DFT results

crystal & space group & system & observed & method & remark & result \\
\hline
SrSbO$_3$ & R$\bar{3}$ & - & - & r2SCAN & - & density 5.96 g/cc; cohesive energy per atom 4.76 eV atom⁻¹ \\
CuZnGe$_3$P$_5$ & P1 & - & - & r2SCAN+rVV10 & - & density 4.33 g/cc; ΔE vs. competing phases 7 meV/atom; cohesive energy per atom 3.76 eV atom⁻¹ \\
SnBiSb2 & R3m & - & - & r2SCAN & - & formation energy from the elements 0.03 eV atom⁻¹ \\
Ba$_4$Zr$_3$O$_{10}$ & I4/mmm & - & - & r2SCAN & - & volume per atom 15.7 A^3/atom \\
TiNb5SnTe & Pmm2 & - & - & r2SCAN+rVV10 & - & modulus of elasticity in shear 68 GPa; Young's modulus E 180 GPa \\
YSnSi & Cmcm & - & - & PBEsol & - & intrinsic resistivity at 300 K 15.5 μΩ cm \\
Te$_2$Se & P2$_1$2$_1$2 & - & - & HSE06 & - & calculated minimum vertical gap between the valence and conduction bands 2.01 eV \\
HfZrGa$_6$ & I4mm & - & - & PBEsol & - & modulus of elasticity in shear 76 GPa; Young's modulus E 185 GPa \\
V$_2$Ru$_4$ZnSn(103) surface & P4/mmm & - & - & r2SCAN & - & surface energy γ 2.60 J/m² \\
ScMo(BO$_3$)$_2$ & R$\bar{3}$ & temperature: 300 & - & Boltzmann equation in r2SCAN+U & without scattering by spins & average κ$_{lat}$ (r2SCAN+U, 300 K) 22.8 W/m-K; κ$_{lat}$ along the lowest-conductivity axis (T = 300 K, BTE, r²SCAN+U) 19.07 W/m-K; ratio of κ$_{ph}$ along the most conductive direction to that along the least conductive (300 K, Boltzmann equation, r²SCAN+U) 1.29 \\
MgMnTi2O6 & R3 & - & - & r2SCAN+U & - & density 4.26 g/cc; ΔE vs. competing phases 3 meV/atom \\
Ti$_6$Sn$_7$O$_{26}$ & P2$_1$ & - & - & r2SCAN & - & density 5.75 g/cc; ΔE vs. competing phases 17 meV/atom; cohesive energy per atom 5.72 eV atom⁻¹ \\
Th$_4$CN$_3$ & Pm$\bar{3}$m & - & - & r2SCAN, for the best-conducting or the mean polarisation & above a zero of ε1 at 2.22 eV that is too damped to count & lowest plasmon excitation energy (polarization-averaged or polarized along the best-conducting direction) 15.25 eV \\
Sb$_4$B$_2$O$_9$ & Pmmn & - & - & HSE06 & without LO-TO splitting & highest-frequency Γ mode without LO–TO splitting 1457 cm⁻¹ \\
La$_3$Th & Pm$\bar{3}$m & - & - & r2SCAN & - & modulus of elasticity in shear 16 GPa; Young's modulus E 40 GPa \\
Dy2Zn17 & R-3m & - & - & r2SCAN & - & density 8.15 g/cc; ΔE vs. competing phases -23 meV/atom; density of states at the Fermi level 0.21 per eV per atom \\
Sb(BO$_3$)(TeO$_3$) & P31c & - & - & r2SCAN+rVV10 & - & formation energy from the elements -1.68 eV atom⁻¹ \\
Hf$_7$TiO$_{16}$ & P1 & - & - & HSE06 & - & largest principal value of the lattice thermal conductivity tensor at 300 K (HSE06, phonon BTE) 4.04 W/m-K \\
BaMgTaN$_3$ & C2/c & - & - & r2SCAN & - & volume per atom 14.6 A^3/atom \\
SrLa$_3$Mn$_4$Sn$_4$ & P4/nmm & - & - & r2SCAN & - & formation energy from the elements -0.58 eV atom⁻¹ \\
Mo2O5Cl2 & Cmc21 & - & - & r2SCAN & - & calculated Kane energy at the minimum direct band gap 0.00 eV \\
Li2In3Sn3 & R-3m & (01-15) surface & - & r2SCAN & - & surface energy γ 0.49 J/m² \\
CaSiTeO$_6$(10$\bar{1}$2) surface & P$\bar{3}$1c & - & - & r2SCAN & - & valence band maximum below the vacuum level 6.41 eV \\
scheelite SrWO4 & I41/a & - & density 6.354 g/cm³ (scheelite) & r2SCAN & - & density 6.33 g/cc; ΔE vs. competing phases -122 meV/atom; cohesive energy per atom 6.41 eV atom⁻¹ \\